Simulation summary

| Crystal | Space group | Case | Method | Result |
|---|---|---|---|---|
| monoclinic Pt5Pd2NiSi8 | Pm, #6 | [010] axis strained by +2.4%, remaining dimensions unchanged | PBE | mean distance to the nearest neighbour 2.425 Å; shortest distance from Pt to its first shell of neighbours 2.379 Å; longest distance from Pt to its first shell of neighbours 2.980 Å |
| monoclinic MgHfTa2O8 | C2, #5 | [001] axis strained by +1%, remaining dimensions unchanged | PBE | mean distance to the nearest neighbour 1.955 Å; shortest distance from Mg to its first shell of neighbours 2.107 Å; longest distance from Mg to its first shell of neighbours 2.285 Å |
| monoclinic Zn4SbB3O10 | Cm, #8 | using the Cd4SbB3O10 cell parameters | PBE | mean distance to the nearest neighbour 1.590 Å; mean distance from the Zn site to its first shell of neighbours 2.373 Å |
| trigonal CoPtCu | P3m1, #156 | (0001) plane strained biaxially by +4.5%, remaining dimensions unchanged | PBE | mean distance to the nearest neighbour 2.614 Å; shortest distance from Co to its first shell of neighbours 2.590 Å; longest distance from Co to its first shell of neighbours 2.796 Å |
| tetragonal SrPbTi2O6 | P4/mmm, #123 | using the SrPbHf2O6 cell parameters | r²SCAN | mean distance to the nearest neighbour 2.227 Å; mean distance from the Ti site to its 6 nearest neighbours 2.062 Å |
| TiGeSe4 | P2/m | on the lattice of TiSnSe4 | rVV10 | mean distance to the nearest neighbour 2.622 Å; mean distance from the Ge site to its 6 nearest neighbours 2.694 Å |
| rhombohedral RuCo2NiSi8 | R3m, #160 | (10-10) plane strained biaxially by +2%, remaining dimensions unchanged | PBE | mean distance to the nearest neighbour 2.344 Å; shortest distance from Si to its first shell of neighbours 2.286 Å; longest distance from Si to its first shell of neighbours 2.819 Å |
| T1-phase NaNbO3 | Cmcm, #63 | (001) plane strained biaxially by -4.5%, remaining dimensions unchanged | PBEsol | mean distance to the nearest neighbour 2.014 Å; shortest distance from Na to its first shell of neighbours 2.225 Å; longest distance from Na to its first shell of neighbours 2.867 Å |